## DyOSn (space group P4/nmm, no. 129)
PBEsol results
remark: not the ground state
N(E) within ~0.2 eV of EF: 2.469 states/eV per atom
spin polarisation in the vicinity of the Fermi level: -88.55 %
max. atomic spin moment ms: 4.708 μB

## A15 Zr3Au (space group Pm-3n)
PBEsol results
formation energy: -0.4 eV atom⁻¹

## tin monocarbide (SnC) (space group P6₃mc, no. 186), -0.8% uniaxial deformation along [112̄0]
LDA results
hole conductivity effective mass (directional harmonic mean): 0.244 m_e
strain energy per atom: 0.773 meV/atom
tension-positive uniaxial stress: -1.934 GPa

## Zr2BAs (space group Cmcm)
PET-OMat-S (machine-learned potential) results
formation energy: -0.8 eV atom⁻¹

## Ge₆SSe₃Te₂ (space group P3m1, no. 156)
r2SCAN results
formation energy: -0.1 eV atom⁻¹

## C₂₂H₄F₈O₂ (space group P1̄, no. 2), under 4 GPa pressure
HSE06+D3(BJ) results
calculated minimum direct band gap: 2.559 eV

## F₈Ga₂Pd (space group C2/m, no. 12)
HSE12s results
remark: doubtful: a missing or small moment may come from starting with too little spin, or none
calculated band gap: 3.5 eV

## Ti3VRh4 (space group I4/mmm)
PBEsol results
elastic stiffness coefficient c13: 179.0 GPa
elastic stiffness coefficient c33: 311.0 GPa
elastic stiffness coefficient c44: 72.13 GPa
max. atomic spin moment ms: 1.057 μB
Poisson's ratio from the Hill-averaged bulk and shear moduli: 0.355
polycrystalline longitudinal elastic wave velocity vl: 5.853 km/s

## C₁₀H₁₅N₃O₈ (space group P1, no. 1), under 2 GPa pressure
rVV10 results
remark: doubtful
hole conductivity effective mass (directional harmonic mean): 5.070 m_e

## IrPdSi₂ (space group P4mm, no. 99)
MACE-MPA-0 (machine-learned potential) results
volume per atom: 14 Å³ per atom

## CoCuRu₆ (space group Pm3̄, no. 200)
PBEsol results
volume per atom: 13 Å³ per atom

## AlAsGa₆P₆ (space group R3m, no. 160), under 2 GPa pressure
HSE06 results
cell parameter a: 3.854 angstrom
c: 66.08 angstrom
theoretical density: 4.138 g cm⁻³
average distance from each atom to its closest neighbor: 2.353 angstrom
min. P–1NN distance: 2.344 angstrom
distance from P to its farthest first-shell neighbor: 2.356 angstrom